DFT results

Au(111) [Fm-3m]/CaTiO3(100) [Pnma] by r2SCAN+rVV10 (remark: this method failed a lab check: work of separation) => ideal work of separation 0.717 J m-2